Calculated properties

- β-Si3N4(0001) with 6.0 NH2 and 6.0 NH per nm², reaction N-H* + N-Ga(NH2)2* → (N)2Ga(NH2)* + NH3 (condensation; following N-H* + GaMe3 → N-GaMe2* + CH4 and then N-GaMe2* + NH3 → N-GaMe(NH2)* + CH4 and then N-GaMe(NH2)* + NH3 → N-Ga(NH2)2* + CH4; the grafted Ga is bonded to one N and one NH2 of the surface), 1.50 nm² cell: r²SCAN+rVV10 (remark: not checked against measurements) E(separated products) − E(initial state) 1.02 eV, reaction energy to the infinitely separated products, at the most favorable site found 0.49 eV, E_adsorbed products − E_reactants, before desorption 0.14 eV, volatile by-product desorption energy 0.88 eV
- otherwise clean Si₀.₅Ge₀.₅(001)-(2×1) coherently strained to Si (−2.0% strain), reaction BCl2* → BCl* + Cl* (decomposition of an adsorbed fragment; the group's Cl moves to a surface Si atom that is two bonds from its site, and its B atom bonds to a surface Ge atom that is two bonds from its site) at the two atoms of one dimer (Si-BCl2 and Si-Cl), 2.36 nm² cell: rev-vdW-DF2//r²SCAN+rVV10 (remark: not checked against measurements; one random arrangement of the alloy) reaction energy for forming the product at the most favorable site found 0.07 eV
- the reaction SiCl3CH3* → SiCl2CH3* + Cl* on Si/Ti-terminated C54-TiSi2(131) (axes a < b < c): r²SCAN+rVV10//rev-vdW-DF2 (remark: not checked against measurements) reaction energy for separately adsorbed reactants and products -2.05 eV
- Al–F bond cleavage in Al(CH₃CH(CH₂)CH₃)2F* to give Al(CH₃CH(CH₂)CH₃)2* and F* on the Al-terminated (100) surface of NiAl: optB88-vdW//rev-vdW-DF2 (remark: this method puts whole depositions too far uphill) reaction energy for separately adsorbed reactants and products 0.10 eV
- dissociation step *IrO(CH₂CHCH₂) → *IrO + *CH₂CHCH₂ on the (100) facet of Ir: RPBE//rev-vdW-DF2 (remark: this method puts whole depositions too far uphill) reaction energy for separately adsorbed reactants and products -1.20 eV
- the reaction SiHF2* → SiF2* + H* on Mo/Si-terminated tetragonal MoSi2(110): r²SCAN+rVV10//rev-vdW-DF2 (remark: not checked against measurements) reaction energy for separately adsorbed reactants and products 0.15 eV
- loss of one H atom from adsorbed SiH₂N(CH₃)₂ to the Co/Si-terminated CoSi₂(110) surface, leaving SiHN(CH₃)₂* and H*: RPBE//rev-vdW-DF2 (remark: not checked against measurements) reaction energy for separately adsorbed reactants and products -0.33 eV
- five-coordinate site of α-AlF₃(011̄2), ligand transfer F* + TiCl4 → Cl* + TiFCl3, which hands Cl to a top Al atom (originally bonded to 5 F; already with 2 Cl in place of as many F), 1.92 nm² cell: HSE06-D3(BJ)//r²SCAN+rVV10 (remark: not checked against measurements; other bonds change too; the ligand ends on another atom) reaction energy from the separated reactants to the separated products -0.02 eV
- F-covered GaN(0001) having three F atoms for each four uppermost Ga, etch step *GaF2 + HCl(g) → *GaF2-Cl + H (on 1 N), where Cl is shared with Ga and Ga (HCl splitting its H-Cl bond), 1.05 nm² cell: HSE06-D3(BJ)//r²SCAN+rVV10 (remark: not checked against measurements; other bonds change too; the polar slab has an unscreened field) energy of reaction, separated reactants to product -0.73 eV
- surface reaction HCOOH_ads → HCOO_ads + H_ads on Ru(101̄5) with 8.9 × 10¹⁴ cm⁻² of preadsorbed O, 1.35 nm² cell: RPBE//rev-vdW-DF2 (remark: not checked against measurements; the search may have missed a lower arrangement of the layer) reaction energy for separately adsorbed reactants and products 0.05 eV
- hydroxylated wurtzite ZnO(0001) facet with bridging OH groups at a density of 5.6 per square nanometre, reaction O-H* + InCl3 → O-InCl2* + HCl (first ligand exchange), 1.08 nm² cell: r²SCAN+rVV10 (remark: not checked against measurements; the polar slab has an unscreened field) reaction energy from separated reactants to separated products -1.01 eV, reaction energy ΔE from non-interacting reactants to adsorbed products, desorption not included -1.53 eV, volatile by-product desorption energy 0.52 eV
- surface reaction CH₃OH_ads → CH₃O_ads + H_ads on Mo(110) with 10.7 × 10¹⁴ cm⁻² of preadsorbed O, 1.12 nm² cell: rev-vdW-DF2 (remark: not checked against measurements; the layer rearranges into a lower form than its reference; the layer has a lower arrangement that the search missed) reaction energy for separately adsorbed reactants and products -1.29 eV